First-principles data

Compound & Symmetry & System & Functional & Remark & Substitution energy [eV] \\
\hline
tetragonal La12AgAl3 & P4/mmm & Cd substitutional on Al (Cd_Al) (site 2 of 2), 1 of 6 replaced & PET-MAD-S 1.6 (machine-learned potential) & - & 0.0 \\
monoclinic La2NiCuGe4 & C2 & Ga substitutional on Ge (Ga_Ge) (site 2 of 4), 1 of 16 replaced & r2SCAN & - & 0.1 \\
cubic MgTiF6 & Fm-3m & Au substitutional on Mg (Au_Mg), 1 of 8 replaced & PBEsol & - & 9.5 \\
Hf5Si3 & P63/mcm & Ti substituting for Si, 1 in 12 & optB88-vdW & doubtful: it includes the strain energy of another functional's geometry & 2.7 \\